Calculated properties

NbAlBa2O6 [Fm-3m]
functional: MACE-MPA-0+D3(BJ) (machine-learned potential)
volume per atom: 12.8 A^3/atom

SnNi5Sb [P4/mmm]
functional: DFT-HSE06
volume per atom: 13.8 A^3/atom

Zn6ScY [P4/mmm]
functional: MS0
volume per atom: 16.4 A^3/atom

ordered Mg0.5Cd0.5SiSb2 [I-4]
functional: DFT-r2SCAN
volume per atom: 30.1 A^3/atom

ordered CdS0.5Se0.5 [I4_1/amd]
functional: TM
volume per atom: 21.3 A^3/atom

Ga4AlPAs4 [R3m], -2.25% biaxial strain in the (0001) plane
functional: DFT-r2SCAN
volume per atom: 21.5 A^3/atom

AlPd2Nb [P4/mmm]
functional: SevenNet-0 (machine-learned potential)
volume per atom: 15.6 A^3/atom

ordered Si0.5Ge0.5 [P3m1], +1.5% biaxial strain in the (0001) plane
functional: GFN1-xTB (tight binding)
volume per atom: 23.7 A^3/atom

ordered Hf0.5Zr0.5N [Pmma]
functional: PET-OMAD-S (machine-learned potential)
volume per atom: 11.5 A^3/atom

Au2PdBa [R-3m]
functional: DFT (LDA)
volume per atom: 24.1 A^3/atom

Al3Se2S2 [C2/m]
functional: DFT (LDA)
volume per atom: 18.3 A^3/atom

Tl2HSeBr [P2_1/m], +1.2% biaxial strain in the (001) plane
functional: r2SCAN+rVV10
volume per atom: 27.2 A^3/atom

Li3TaTe4 [P-43m]
functional: DFT-r2SCAN
volume per atom: 36.6 A^3/atom

D022 Al3V [I4/mmm], -0.8% uniaxial strain along [100]
functional: DFT-r2SCAN
volume per atom: 14.4 A^3/atom

ordered ZrTe0.75Se0.25 [I4mm]
functional: SevenNet-l3i5 (machine-learned potential)
volume per atom: 26.4 A^3/atom

Au2Pd3Y [Cmmm]
functional: DFT-PBEsol
volume per atom: 18.2 A^3/atom